Computed values

## tetragonal Zn5Sc4Sr [P4/mmm, #123]
DFT-r2SCAN results
second-order elastic constant C11: 97.9 GPa
second-order elastic constant C12: 52.0 GPa
second-order elastic constant C13: 47.8 GPa
second-order elastic constant C33: 110 GPa
second-order elastic constant C44: 52.8 GPa
second-order elastic constant C66: 65.5 GPa

## triclinic CoCuAs2O7 [P1, #1]
r2SCAN+U results
second-order elastic constant C45: 4.7 GPa
second-order elastic constant C46: 0.6 GPa
second-order elastic constant C56: -4.6 GPa